Simulation summary

1. ordered Ta0.5Nb0.5N [P-6, hexagonal]: PBEsol (remark: doubtful) density of electronic states g(E) within roughly 0.4 eV on either side of the Fermi level 0.131 states/eV per atom
2. RuTiCo2Si8 [Pmm2, orthorhombic], in the Co2NiRuSi8 lattice: AM05 density of electronic states g(E) within roughly 0.4 eV on either side of the Fermi level 0.394 states/eV per atom
3. La3BiAl2O9 [P4/mmm]: vdW-DF (remark: doubtful) density of electronic states g(E) within roughly 0.4 eV on either side of the Fermi level 0.333 states/eV per atom
4. LiAg2Al [Fm-3m]: r2SCAN density of electronic states g(E) within roughly 0.4 eV on either side of the Fermi level 0.236 states/eV per atom